Computed values

reaction Ru(Me-amd)2(CO)2* → Ru(Me-amd)(CO)2* + Me-amd* on Ru(0001) precovered with 10.1 H per nm², 1.59 nm² cell, Me-amd: N,N'-dimethylacetamidinate by rev-vdW-DF2 (remark: the search may have missed a lower arrangement of the layer) → transition-state Ru–N bond length for the bond being broken 2.89 Å, absolute value of the transition-state imaginary frequency, frozen slab 99 1/cm, net atomic Bader charges summed over the adsorbate in the transition state -0.73 e, zero-point energy correction to the forward activation energy -0.06 eV